DFT results

## the reaction CH2NH2* → CH2* + NH2* on Rh(111)
optB88-vdW//rev-vdW-DF2 results
remark: the same calculation in rev-vdW-DF2 missed its lab check
activation barrier from the adsorbed reactant: 1.57 eV

## Al(CH2CHCH2)–N(CH3)2 bond cleavage in adsorbed Al(CH2CHCH2)(N(CH3)2), leaving Al(CH2CHCH2)* and N(CH3)2*, on the Al/Ni-terminated (110) surface of NiAl
r2SCAN+rVV10//rev-vdW-DF2 results
remark: the same calculation in rev-vdW-DF2 missed its lab check; the saddle has no imaginary mode on a rigid slab
activation barrier from the adsorbed reactant: 1.06 eV

## cyclo[CH(O)CHCHCHCH]_ads → Cp_ads + O_ads on the (10-11) facet of Ru
rev-vdW-DF2 results
remark: this method missed its lab check
activation barrier from the adsorbed reactant: 0.55 eV

## Al(C2H5)2(a) → Al(C2H5)(a) + C2H5(a), θ-CuAl2(001), Al termination
RPBE//rev-vdW-DF2 results
activation barrier from the adsorbed reactant: 0.04 eV

## CuF* → Cu* + F* on Cu(111)
optB88-vdW//rev-vdW-DF2 results
remark: the same calculation in rev-vdW-DF2 missed its lab check
activation barrier from the adsorbed reactant: 0.18 eV
energy of the transition state relative to the gas-phase reactant: -2.26 eV

## the reaction CCCCC* → CCCC* + C* on Ru/Si-terminated CsCl-type RuSi(110)
optB88-vdW//rev-vdW-DF2 results
remark: the same calculation in rev-vdW-DF2 missed its lab check
activation barrier from the adsorbed reactant: 1.82 eV

## bond scission of adsorbed CH2OH that gives HCHO* and H* on nickel (111)
optB88-vdW//rev-vdW-DF2 results
remark: the same calculation in rev-vdW-DF2 missed its lab check
activation barrier from the adsorbed reactant: 0.73 eV

## the reaction SiIOC(CH3)(CHC(CH3)(O))* → acac* + SiI* on Ni/Si-terminated NiSi(111), acac: acetylacetonate
r2SCAN+rVV10//rev-vdW-DF2 results
remark: the same calculation in rev-vdW-DF2 missed its lab check; the barrier may be too low, as DFT didn't follow the whole path
activation barrier from the adsorbed reactant: 0.62 eV

## *COOH → *CO2 + *H on t-MoSi2(112) (tetragonal phase, Si-terminated)
optB88-vdW//rev-vdW-DF2 results
remark: the same calculation in rev-vdW-DF2 missed its lab check
activation barrier from the adsorbed reactant: 0.17 eV

## the reaction SiHOH* → OH* + SiH* on Mo(321)
r2SCAN+rVV10//rev-vdW-DF2 results
remark: the same calculation in rev-vdW-DF2 missed its lab check; further bonds break past the saddle
activation barrier from the adsorbed reactant: 0.29 eV

## CH3N* -> CH3* + N* on RhSi(011) with the MnP structure, Si-terminated, in the b < a < c setting
r2SCAN+rVV10//rev-vdW-DF2 results
remark: the same calculation in rev-vdW-DF2 missed its lab check
activation barrier from the adsorbed reactant: 2.21 eV

## loss of one H atom from adsorbed HCHO to the Ir(111) surface, leaving HCO* and H*, at a CH precoverage of 3.9 per nm², 1.03 nm² cell
r2SCAN+rVV10//rev-vdW-DF2 results
remark: the same calculation in rev-vdW-DF2 missed its lab check on clean surfaces' barriers; the saddle is mainly another motion than the bond's breaking
activation barrier from the adsorbed reactant: 0.11 eV
reverse activation barrier from the separately adsorbed products: 0.78 eV

## reaction cyclo[CH(SiCl3)CHCHCHCH]* → cyclo[CH(SiCl2)CHCHCHCH]* + Cl* on Si-terminated C49-TiSi2(021) (axes a < c < b)
optB88-vdW//rev-vdW-DF2 results
remark: the same calculation in rev-vdW-DF2 missed its lab check; DFT didn't follow the whole path
activation barrier from the adsorbed reactant: 0.82 eV
energy of the transition state relative to the gas-phase reactant: -0.44 eV

## surface reaction CH3NH2* → CH2NH2* + H* on the Ni-terminated δ-Ni2Si(100) surface (axes b < a < c)
RPBE//rev-vdW-DF2 results
activation barrier from the adsorbed reactant: 1.23 eV
energy of the transition state relative to the gas-phase reactant: 0.37 eV

## CH2CHC* → CHCHC* + H* on the Si-terminated TaSi2(10-12) surface
optB88-vdW//rev-vdW-DF2 results
remark: the same calculation in rev-vdW-DF2 missed its lab check; the surface itself rearranges
activation barrier from the adsorbed reactant: 0.66 eV

## the reaction cyclo[CH(SiI3)CHCHCHCH]* → cyclo[CH(SiI2)CHCHCHCH]* + I* on Si-terminated NiSi2(111)
rev-vdW-DF2 results
remark: this method missed its lab check
activation barrier from the adsorbed reactant: 0.69 eV
energy of the transition state relative to the gas-phase reactant: -1.00 eV

## elementary step CH3NCH2* → CH3NCH* + H* on the Al-terminated (110) surface of γ-TiAl
rev-vdW-DF2 results
remark: this method missed its lab check
activation barrier from the adsorbed reactant: 0.38 eV
energy of the transition state relative to the gas-phase reactant: -1.17 eV

## elementary step CoI* → Co* + I* on Co/Si-terminated CoSi(100)
r2SCAN+rVV10//rev-vdW-DF2 results
remark: the same calculation in rev-vdW-DF2 missed its lab check; the energy of spin polarization is rev-vdW-DF2's; the slab's lower magnetic state isn't used
activation barrier from the adsorbed reactant: 0.96 eV

## surface dissociation step AlCl2I* + * → AlCl2* + I* on Al/Ir-terminated IrAl(110)
rev-vdW-DF2 results
remark: this method missed its lab check
activation barrier from the adsorbed reactant: 0.00 eV
energy of the transition state relative to the gas-phase reactant: -2.71 eV

## reaction Mo((CH3)3CNH)(NH3)* → Mo((CH3)3CNH)(NH2)* + H* on Mo/N-terminated β-Mo2N(001)
rev-vdW-DF2 results
remark: this method missed its lab check; the program warned about an electronic state
activation barrier from the adsorbed reactant: 0.54 eV

## NO* → N* + O* on Al/Rh-terminated RhAl(110)
r2SCAN+rVV10//rev-vdW-DF2 results
remark: the same calculation in rev-vdW-DF2 missed its lab check
activation barrier from the adsorbed reactant: 0.38 eV

## the reaction SiBrCl3* → SiCl3* + Br* on Si-terminated Mo5Si3(110)
r2SCAN+rVV10//rev-vdW-DF2 results
remark: the same calculation in rev-vdW-DF2 missed its lab check; DFT didn't follow the whole path
activation barrier from the adsorbed reactant: 0.53 eV
energy of the transition state relative to the gas-phase reactant: 0.06 eV

## SiBr* + * → Br* + Si* on W(110), with * a surface site
r2SCAN+rVV10//rev-vdW-DF2 results
remark: the same calculation in rev-vdW-DF2 missed its lab check; the saddle is mainly another motion than the bond's breaking
activation barrier from the adsorbed reactant: 0.32 eV

## formation of SiHOC(CH3)(CHC(CH3)(O))* and H* from SiH2OC(CH3)(CHC(CH3)(O))* on the IrSi(011) surface terminated by Si atoms (axes chosen so that b < a < c)
RPBE//rev-vdW-DF2 results
activation barrier from the adsorbed reactant: 0.14 eV